DFT results

Calculations on Au₃Cu [I4/mmm] with optB88-vdW yield a mean density of states in a window of roughly ±0.2 eV centred on E_F of 0.289 states/eV per atom and an average Fermi velocity of 11.25 10⁵ m/s.

With rVV10, we obtain for In₃GaTe₂SeS [Cm] a formation energy per atom of -0.4 eV/atom.

Calculations on SnPbSi [P-3m1] with SCAN+rVV10 yield a formation energy per atom of 0.3 eV/atom.

With PBEsol, we obtain for CsAuBr₆ [R3̄] (remark: without LO-TO splitting) a highest-frequency Γ mode without LO–TO splitting of 218 1/cm.